Computed values

cluster of 4 Ag atoms on α-cristobalite SiO₂(101) terminated by 2.4 OSi(CH3)3 and 2.4 OH groups per square nanometer, unreacted on the surface / HSE06+D3(BJ)//r²SCAN+rVV10 (remark: the same calculation in r2SCAN+rVV10 missed its lab check; may include a change of the surface itself; an atom lies within the surface; the flat form isn't level) / total energy difference, heaped or upright configuration minus flat-lying configuration -0.04 eV
supported Bi_4 cluster on bare GaAs(110), unreacted on the surface / r²SCAN+rVV10 in VASP (remark: this method missed its lab check) / total energy difference, heaped or upright configuration minus flat-lying configuration 0.76 eV